{"formula": "cubic silicon diphosphide", "xc": "optB86b-vdW", "remark": "doubtful: it includes the strain energy of another functional's geometry", "formation enthalpy [eV/atom]": -0.16}
{"formula": "C15b Ni₄MgCa", "case": "neutral nickel-on-magnesium antisite (Ni_Mg), 24-atom cell, μi = μi(pure element)", "xc": "DFT (LDA)", "remark": "doubtful: it includes the strain energy of another functional's geometry", "formation energy E_f [eV]": 1.71}
{"formula": "CsCl-type caesium iodide(110)", "sg": "Pm3̄m, cubic", "case": "film thickness 16.5 Å", "xc": "rSCAN", "remark": "doubtful: it includes the strain energy of another functional's geometry", "E_surf [J/m²]": 0.13}
{"formula": "osbornite (titanium(III) nitride)", "case": "tin-on-titanium substitution (Sn_Ti), sublattice concentration 1/16", "xc": "DFT-PBE", "unit-cell parameter a [Å]": 4.283, "average distance from the impurity site to the 6 nearest atoms [Å]": 2.166, "change in average atomic volume [%]": 2.412}
{"formula": "Al₃AuCo", "sg": "P3m1, trigonal", "xc": "PET-OMat-S (machine-learned potential)", "volume [Å3/atom]": 15.5}
{"formula": "Sn₂Si₅Ge", "sg": "P3m1, trigonal", "xc": "DFT-r2SCAN", "energy relative to the composition-weighted average of SnGe₃ and SnSi₃ in their P3m1 forms [meV/atom]": 9.519}
{"formula": "Ni₂Pd₃PtSi₃(010)", "sg": "Amm2, orthorhombic", "case": "film thickness 5.3 Å", "xc": "SevenNet-l3i5 (machine-learned potential)", "E_surf [J/m²]": 1.60}
{"formula": "MoW₂Si₆", "sg": "C2/m, monoclinic", "case": "arsenic-on-silicon substitution (As_Si) (next to 3 Mo, 5 Si and 2 W), sublattice concentration 1/18", "xc": "DFT-PBE", "electronic DOS in a window of about ±0.4 eV centered on the Fermi energy [states/eV per atom]": 0.171}
{"formula": "AlGaIn₂O₆", "sg": "P6̄m2, hexagonal", "case": "cadmium-on-gallium substitution (Cd_Ga), sublattice concentration 1/4", "xc": "DFT-PBEsol", "total spin magnetic moment of the cell [μB]": 1.001, "largest local magnetic moment (spin contribution) [μB]": 0.165}
{"formula": "Al₂AsSb", "sg": "P1, triclinic", "case": "selenium-on-arsenic substitution (Se_As) (site 3 of 3), sublattice concentration 1/6", "xc": "DFT-PBEsol", "remark": "doubtful: it includes the strain energy of another functional's geometry", "ΔE_sub [eV]": 0.24}
{"formula": "Al₂AsP(112̄0)", "sg": "P3m1, trigonal", "case": "film thickness 7.9 Å", "xc": "DFT (LDA)", "ionization potential (IP) [eV]": 5.78}
{"formula": "ZnLi₂Si₃(112̄0)", "sg": "P3m1, trigonal", "case": "film thickness 8.1 Å", "xc": "DFT-PBEsol", "electronic DOS in a window of about ±0.2 eV centered on the Fermi energy [states/eV per atom]": 0.267}
{"formula": "NbHfCN", "sg": "P3m1, trigonal", "case": "hydrogen-on-nitrogen substitution (H_N), sublattice concentration 1/9", "xc": "DFT-PBE", "electronic DOS in a window of about ±0.4 eV centered on the Fermi energy [states/eV per atom]": 0.257}
{"formula": "PtNiSi2", "sg": "Pmn21", "xc": "DFT-PBE", "volume [Å3/atom]": 13.9}
{"formula": "HfNF", "sg": "F4̄3m, cubic", "xc": "HSE06@PBE", "calculated lowest direct bandgap [eV]": 5.650}
{"formula": "ZnMg₃S₂Te₂", "sg": "Cmm2, orthorhombic", "case": "neutral tellurium vacancy (V_Te), 32-atom cell, μi = μi(pure element)", "xc": "DFT-PBEsol", "formation energy E_f [eV]": 2.95}